Calculated properties

Q: What does r2SCAN+U give for CaMn8Fe15O32 (P-1)?
A: The volume is 11.2 Å³ per atom.

Q: What does r2SCAN+U give for Na4Fe2Mo3O14 (R3m)?
A: The volume is 13.6 Å³ per atom.